Simulation summary

DFT-r2SCAN gives the (212) surface of TaWPt2 (P4/mmm) a surface energy of 2.7 J/m². r2SCAN+rVV10 gives the CdNa₂ (202̄3) surface (P6₃/mmc, No. 194) a surface energy of 0.2 J/m². r2SCAN+U+rVV10 predicts that the Cu₅O₆Ta (110) surface (C2/m, No. 12) has a surface energy of 1.0 J/m². DFT-r2SCAN gives the CrLa₂O₆Ru (112̄) surface (P2₁/c, No. 14) a surface energy of 1.4 J/m². DFT-r2SCAN gives the MgO₄V₂ (110) surface (I4₁/amd, No. 141) (remark: may be polar) a surface energy of 1.6 J/m². DFT-PBEsol predicts that the CuSbSc (101̄1) surface (P6₃mc, No. 186) has a surface energy of 1.3 J/m². DFT-r2SCAN predicts that the CuLiS₄SiZn (211) surface (I4̄, No. 82) has a surface energy of 0.6 J/m². r2SCAN+U predicts that the Al₂GeNiO₆ (011̄2) surface (R3, No. 146) has a surface energy of 1.7 J/m². DFT-PBEsol gives the (01-15) surface of YHf2ZrN4 (R-3m) a surface energy of 1.9 J/m². DFT-r2SCAN gives the AsCu₃Se₄Si₂ (001) surface (Cm, No. 8) a surface energy of 0.4 J/m². DFT-r2SCAN predicts that the Al₄Au₃Pd₃Zn₂ (0001) surface (P3̄m1, No. 164) has a surface energy of 1.2 J/m². DFT-r2SCAN predicts that the FePt₂V (102) surface (P4/mmm, No. 123) has a surface energy of 2.0 J/m². DFT-r2SCAN gives the Ge₂S₆Sc₆V (100) surface (Fm3̄m, No. 225) a surface energy of 0.7 J/m². r2SCAN+D4 predicts that the Al₂S₆Ta (21̄1̄2) surface (P3̄1m, No. 162) has a surface energy of 0.3 J/m². DFT-r2SCAN gives the Al₆Be₂Os₃Sc (101̄0) surface (P6/mmm, No. 191) a surface energy of 2.0 J/m². DFT-r2SCAN predicts that the (110) surface of AcAl2 (I41/amd) has a surface energy of 1.0 J/m². DFT-r2SCAN gives the (010) surface of La7Mg5Hf3TaO24 (P1) a surface energy of 1.3 J/m². DFT-r2SCAN predicts that the ordered Sn₀.₀₆₂₅Ge₀.₅₆₂₅Si₀.₃₇₅ (100) surface (F4̄3m, No. 216) has a surface energy of 1.2 J/m². DFT-r2SCAN gives the HfHo₂Os₄Re₄Sc (112̄0) surface (P3m1, No. 156) a surface energy of 2.6 J/m². DFT-r2SCAN predicts that the Ge₇Ir₈SiSr₃ (001) surface (Amm2, No. 38) has a surface energy of 0.5 J/m². DFT-r2SCAN gives the hexagonal hafnium diboride (112̄2) surface a surface energy of 3.2 J/m². r2SCAN+rVV10 gives the CdS₃Sc₂Se (011̄2) surface (R3̄m, No. 166) (remark: may be polar) a surface energy of 0.9 J/m². r2SCAN+rVV10 predicts that the Be₃Cd₂SSe₄ (21̄0) surface (P1, No. 1) has a surface energy of 0.5 J/m². DFT-r2SCAN gives the BaS₂Sc (101̄4) surface (R3̄m, No. 166) a surface energy of 0.5 J/m². r2SCAN+U+rVV10 predicts that the CuPd(HCO₃)(NO₃)₃ (111) surface (P2₁, No. 4) (remark: perhaps lowered by a distortion) has a surface energy of 0.3 J/m². DFT-r2SCAN predicts that the MgMo₆O₁₂ (123̄2) surface (R3̄, No. 148) has a surface energy of 2.0 J/m². DFT-r2SCAN predicts that the NiSn (312̄) surface (C2/m, No. 12) (ISPIN = 1) has a surface energy of 1.1 J/m². DFT-r2SCAN gives the Hf₁₅O₃₂Pd (110) surface (C2, No. 5) a surface energy of 1.6 J/m². DFT-r2SCAN predicts that the (001) surface of MnFe2Sn3 (Cmmm) has a surface energy of 1.0 J/m². DFT-r2SCAN gives the CuGaLi₄Se₄ (001) surface (P2₁/m, No. 11) a surface energy of 0.3 J/m². r2SCAN+rVV10 predicts that the BiCdClO₂ (100) surface (P2₁/m, No. 11) has a surface energy of 0.5 J/m². DFT-r2SCAN predicts that the PdY (010) surface (Cmcm, No. 63) has a surface energy of 1.0 J/m².